formula	space group	case	theory	remark	result
barium niobium arsenide BaNbAs	P4/nmm, no. 129	neutral O interstitial (Oᵢ), 24-atom supercell	HSE06	-	density of states within about 0.4 eV of the Fermi level 0.314 states/eV per atom
In7Al	Fm-3m	neutral Al vacancy, 32-atom cell, Al-rich	r2SCAN	doubtful	formation energy -0.65 eV
V2GaC	P63/mmc	Zr substituting for Ga, 1 in 8	r2SCAN	-	density of states within about 0.4 eV of the Fermi level 0.577 states/eV per atom
MnPS₃ (manganese phosphorus trisulfide)	C2/m, no. 12	Co-on-Mn substitution (CoMn), 1 out of 6	r2SCAN+rVV10	-	lattice constant a 5.999 Å; lattice constant b 10.40 Å; lattice constant c 6.744 Å; mean distance from the doped site to its 6 nearest neighbours 2.514 Å; change in volume per atom -1.229 %
ordered Sn₀.₁₂₅Ge₀.₆₂₅Si₀.₂₅	Pmm2, no. 25	In-on-Sn substitution (InSn), 1 out of 4	PET-OMat-S (machine-learned potential)	-	substitution energy 0.43 eV
Fe-Sn compound Fe₅Sn	P3̄m1, no. 164	(101̄0) facet, film thickness 7.1 Å	HSE06	-	density of states within about 0.2 eV of the Fermi level 0.372 states/eV per atom; spin polarisation near the Fermi level -42.55 %; largest spin moment on one atom 3.058 μB
Sn2Cd6TeSSe6	Amm2	-	BEEF-vdW	-	formation energy -0.45 eV per atom
scandium indium selenide ScInSe₂	R3m, no. 160	Sb-on-Se substitution (SbSe) (site 1 of 2), 1 out of 26	vdW-DF3-opt1	doubtful: it includes the strain energy of another functional's geometry	substitution energy 2.29 eV
ordered Cd₀.₂Hg₀.₈Se₀.₈Te₀.₂	I4̄m2, no. 119	-	Stillinger-Weber (force field)	-	lowest optical phonon at the zone centre (negative if imaginary) 34.83 cm⁻¹
KLi2Sb	Pmmn	-	r2SCAN	-	electron effective mass 0.30 electron masses
Sr-Mg-Cu compound SrMgCu₁₀	Pmmm, no. 47	neutral Cu vacancy (VCu) (site 5 of 5), 24-atom supercell, referenced to the pure elements	r2SCAN	-	formation energy 1.14 eV
Pb2SnSTe2	P3m1	(11-20) surface, 6.6 Å film	PBEsol	-	calculated band gap 0.40 eV
Ga₂Te₅ (digallium pentatelluride)	I4/m, no. 87	Re-on-Ga substitution (ReGa), 1 out of 8	r2SCAN	-	substitution energy 3.51 eV
Ir-Rh compound Ir₃Rh	I4/mmm, no. 139	(100) facet, film thickness 7.6 Å	HSE06	-	density of states within about 0.2 eV of the Fermi level 1.266 states/eV per atom
RbKBi2O4	C2	(100) surface, 6.5 Å film	SevenNet-0 (machine-learned potential)	-	surface energy 0.35 J/m²
hafnium nickel carbide Hf₂NiC	Cmcm, no. 63	(001) facet, film thickness 8.4 Å	r2SCAN	-	work function 3.64 eV